Computed values

- Hf₃NaS₆ (space group C2/m): r²SCAN+rVV10 net magnetization 0.00 μB/atom